First-principles data

| formula | space group | case | functional | result |
|---|---|---|---|---|
| tetragonal SrCuO₂ | - | Pb dopant on a Sr site, 1-in-8 replacement | r2SCAN-L | electronic DOS in a window of about ±0.4 eV centered on the Fermi energy 0.224 states/eV per atom |
| Hf₃Ge₂ | P4/mbm, no. 127 | Na dopant on a Hf site (4-fold site), 1-in-18 replacement | HSE06 | electronic DOS in a window of about ±0.4 eV centered on the Fermi energy 0.421 states/eV per atom |
| Ba₃Ta₂TiO₉ | P-3m1, no. 164 | S dopant on an O site (next to 2 Ta), 1-in-27 replacement | PBEsol | electronic DOS in a window of about ±0.4 eV centered on the Fermi energy 0.240 states/eV per atom |
| Zn7Al | Fm-3m | Hg substituting for Al, 1 in 4 | r2SCAN | electronic DOS in a window of about ±0.4 eV centered on the Fermi energy 0.301 states/eV per atom |
| A15 Nb3Al | Pm-3n | Pb substituting for Al, 1 in 8 | OFR2 | electronic DOS in a window of about ±0.4 eV centered on the Fermi energy 1.227 states/eV per atom |
| Ca₂Pt₄GaSi₃ | P-4m2, no. 115 | neutral interstitial H, 40-site supercell | PBEsol | electronic DOS in a window of about ±0.4 eV centered on the Fermi energy 0.469 states/eV per atom |
| Cu₆NbWTe₈ | P-4m2, no. 115 | neutral Nb on the Te site (next to 3 Cu and 1 Nb), 32-site supercell | HSE06 | electronic DOS in a window of about ±0.4 eV centered on the Fermi energy 0.371 states/eV per atom |
| MgYAu₄Al₂ | R-3m, no. 166 | - | HSE06 | electronic DOS in a window of about ±0.4 eV centered on the Fermi energy 0.296 states/eV per atom |
| La₂Ni₃Zn₅ | P-4m2, no. 115 | neutral Ni-site vacancy (5-fold site), 30-site supercell | MS-PBEl | electronic DOS in a window of about ±0.4 eV centered on the Fermi energy 0.660 states/eV per atom |
| ordered Zr₀.₆₂₅Ti₀.₃₇₅N | P2/m, no. 10 | neutral interstitial H, 32-site supercell | HSE06 | electronic DOS in a window of about ±0.4 eV centered on the Fermi energy 0.301 states/eV per atom |
| Sr₃ReO₆ | I4/m, no. 87 | - | PBEsol | electronic DOS in a window of about ±0.4 eV centered on the Fermi energy 0.401 states/eV per atom; spin polarization near E_F 40.98 %; largest atomic spin magnetic moment 0.422 μB |
| SnGe₆ | R-3m, no. 166 | neutral Ge-site vacancy (site 1 of 6), 42-site supercell | PBEsol | electronic DOS in a window of about ±0.4 eV centered on the Fermi energy 0.176 states/eV per atom |
| NiGaSn | F-43m | In substituting for Ga, 1 in 8 | HSE06 | electronic DOS in a window of about ±0.4 eV centered on the Fermi energy 0.273 states/eV per atom |
| Pd₃Bi₂S₂ | I2₁3, no. 199 | - | PBEsol | electronic DOS in a window of about ±0.4 eV centered on the Fermi energy 0.282 states/eV per atom |
| rock-salt indium phosphide | Fm-3m, no. 225 | - | SOGGA | electronic DOS in a window of about ±0.4 eV centered on the Fermi energy 0.492 states/eV per atom |
| SrCa₂LaNi₈ | R3m, no. 160 | - | TM | electronic DOS in a window of about ±0.4 eV centered on the Fermi energy 0.795 states/eV per atom |
| cubic tantalum carbide | - | Al dopant on a Ta site, 12.5% Al-doped | LDA | electronic DOS in a window of about ±0.4 eV centered on the Fermi energy 0.296 states/eV per atom |
| Ti7Ni3 | P63mc | - | HSEsol | electronic DOS in a window of about ±0.4 eV centered on the Fermi energy 0.857 states/eV per atom |
| Sc2C | P-3m1 | Ag substituting for Sc, 25% Ag | r2SCAN+SOC | electronic DOS in a window of about ±0.4 eV centered on the Fermi energy 0.628 states/eV per atom |
| Ru₆NiAl₇ | R-3, no. 148 | Hg dopant on an Al site (next to 2 Ni and 6 Ru), 1-in-14 replacement | LAK | electronic DOS in a window of about ±0.4 eV centered on the Fermi energy 0.601 states/eV per atom |
| HfZr2N3 | P21/m | - | rev-vdW-DF2 | electronic DOS in a window of about ±0.4 eV centered on the Fermi energy 0.319 states/eV per atom |
| Hf₄InTe₈ | R-3m, no. 166 | neutral Hf-site vacancy (site 2 of 2), 26-site supercell | optB86b-vdW | electronic DOS in a window of about ±0.4 eV centered on the Fermi energy 0.401 states/eV per atom |
| MgSc₃Au₂ | Pmc2₁, no. 26 | - | HSE06 | electronic DOS in a window of about ±0.4 eV centered on the Fermi energy 0.445 states/eV per atom |
| CuAl7 | P4/mmm | - | r2SCAN+rVV10 | electronic DOS in a window of about ±0.4 eV centered on the Fermi energy 0.343 states/eV per atom |